First-principles data

According to r2SCAN+D3(BJ), GeSnS₃Se [Pm] has a hole mass (harmonic mean over directions) of 0.580 m_e.
According to SCAN, TaCaNO₂ [P4mm] (remark: doubtful) has a hole mass (harmonic mean over directions) of 0.781 m_e.
According to DFT (LDA), AcLi₂NaP₂ [P3̄m1] has a hole mass (harmonic mean over directions) of 0.426 m_e, a shear modulus (Hill average) of 44.80 GPa, a Young's modulus (Hill average) of 106.6 GPa, an elastic constant C11 of 119.6 GPa and an elastic constant C12 of 27.23 GPa.
According to rVV10, ZrHf₄S₅Se₅ [P3m1] (remark: doubtful: the gap is so narrow that the bands may be inverted) has a hole mass (harmonic mean over directions) of 0.268 m_e.
According to DFT-PBEsol, BaCa2Sb2 [P-3m1] has a hole mass (harmonic mean over directions) of 0.492 m_e, a shear modulus (Hill average) of 17.44 GPa, a Young's modulus (Hill average) of 44.28 GPa, an elastic constant C11 of 56.02 GPa and an elastic constant C12 of 25.76 GPa.
According to DFT-PBEsol, ordered PbSe₀.₂Te₀.₈ [R3̄m] (remark: doubtful) has a hole mass (harmonic mean over directions) of 0.106 m_e.
At the BLYP level, Al₂GaIn₂P₅ [I4̄m2] shows a hole mass (harmonic mean over directions) of 0.209 m_e.
According to optB86b-vdW, Cu₃YLa₂O₆ [C2/m] (remark: doubtful) has a hole mass (harmonic mean over directions) of 1.960 m_e.
At the DFT-HSE06 level, ZnLiNaSeS [Cm] shows a hole mass (harmonic mean over directions) of 0.684 m_e, a shear modulus (Hill average) of 22.04 GPa, a Young's modulus (Hill average) of 55.46 GPa, a highest zone-centre vibration of the computed cell of 438.3 cm⁻¹, an energy of mixing from NaLiZnSe2 and NaLiZnS2 in the P3m1 structure of 5.951 meV/atom and a Poisson's ratio (Hill average) of 0.258.
According to DFT-PBEsol, HfHgI₆ [R3̄] has a hole mass (harmonic mean over directions) of 0.641 m_e, a shear modulus (Hill average) of 6.57 GPa, a Young's modulus (Hill average) of 17.77 GPa, an elastic constant C11 of 29.73 GPa and an elastic constant C12 of 14.01 GPa.
According to r2SCAN+D4, RbAg2H3 [Immm] has a hole mass (harmonic mean over directions) of 0.446 m_e.
At the DFT-PBEsol level, AlInSc₂N₄ [Cmmm] shows a hole mass (harmonic mean over directions) of 0.299 m_e, a shear modulus (Hill average) of 144.6 GPa, a Young's modulus (Hill average) of 352.6 GPa, a Poisson's ratio (Hill average) of 0.219 and a longitudinal speed of sound in a polycrystal of 8.535 km/s.
According to DFT-PBEsol, K₂Cs₂OBr₂ [I4/mmm] has a hole mass (harmonic mean over directions) of 1.685 m_e, a shear modulus (Hill average) of 6.14 GPa, a Young's modulus (Hill average) of 16.18 GPa, an elastic constant C11 of 33.96 GPa and an elastic constant C12 of 9.92 GPa.
According to HLE17, PdCaF₆ [Fm3̄m] (remark: doubtful) has a hole mass (harmonic mean over directions) of 5.910 m_e.
According to DFT-r2SCAN, AlCd₂NaS₄ [I4̄2m] has a hole mass (harmonic mean over directions) of 0.843 m_e.
At the HSE06+D3(BJ) level, Ga₃In₃S₃Te₂Se [P31m] shows a hole mass (harmonic mean over directions) of 0.362 m_e and an energy of mixing from InGaSSe and InGaSTe in the P3m1 structure of -0.627 meV/atom.
At the MS1 level, GaNaSiO₄ [I4̄] (remark: doubtful) shows a hole mass (harmonic mean over directions) of 3.125 m_e.
According to DFT-PBEsol, AlInZn₃Se₃S₃ [P1] has a hole mass (harmonic mean over directions) of 0.640 m_e, a shear modulus (Hill average) of 23.60 GPa, a Young's modulus (Hill average) of 60.33 GPa, a highest zone-centre vibration of the computed cell of 426.4 cm⁻¹, an energy of mixing from Zn3InAlSe6 and Zn3InAlS6 in the R3 structure of 2.829 meV/atom and a Poisson's ratio (Hill average) of 0.278.
According to SCAN, ZrKRbF₆ [P312] (remark: doubtful) has a hole mass (harmonic mean over directions) of 5.852 m_e.
At the LAK level, ordered MgSe₀.₅Te₀.₅ [P4/mmm] (remark: doubtful) shows a hole mass (harmonic mean over directions) of 0.403 m_e.
At the r2SCAN+SOC level, Zn₄SSeTe₂ [Amm2] shows a hole mass (harmonic mean over directions) of 0.237 m_e.
At the DFT-PBEsol level, CaLi₂OSe [P4/mmm] shows a hole mass (harmonic mean over directions) of 0.648 m_e, a shear modulus (Hill average) of 47.07 GPa, a Young's modulus (Hill average) of 113.6 GPa, an elastic constant C11 of 112.4 GPa and an elastic constant C12 of 52.86 GPa.
At the DFT-r2SCAN level, Ga₈P₃As₄Sb [Pm] shows a hole mass (harmonic mean over directions) of 0.172 m_e.
At the r2SCAN+D3(BJ)-ATM level, MgB₂Se₄ [I4/m] shows a hole mass (harmonic mean over directions) of 0.549 m_e.